DFT results

* HfNbCN (R3m): DFT-LDA mean density of states in a window of roughly ±0.2 eV centred on EF 0.320 states/eV per atom, average Fermi velocity 6.976 10⁵ m/s
* ordered Zr₀.₂₅Ti₀.₇₅Si₀.₅Ge₀.₅ (Pm), at 4 GPa: GGA-PBE mean density of states in a window of roughly ±0.2 eV centred on EF 0.412 states/eV per atom
* AuHg₃ (P6₃/mmc): PBE+D3(BJ) (remark: doubtful) mean density of states in a window of roughly ±0.2 eV centred on EF 0.346 states/eV per atom
* RuCoAl₂ (P4/mmm): r²SCAN mean density of states in a window of roughly ±0.2 eV centred on EF 0.480 states/eV per atom, average Fermi velocity 4.575 10⁵ m/s